First-principles data

c-Si, Zn_Si–Zn_Si complex, charge 0, spin 1, about D3d symmetry, nucleus: Si with 4 Si at 2.36 Å, 2.36 Å from the atom with the most spin, mean of 6 alike by PBEsol on HSE06 geometries (remark: the ground state is unsure; probably depends on the cell's size; the isotropic part lacks core polarization) => isotropic ²⁹Si hyperfine coupling a 0.02 MHz, axial ²⁹Si hyperfine coupling b (A∥ = a + 2b) -0.54 MHz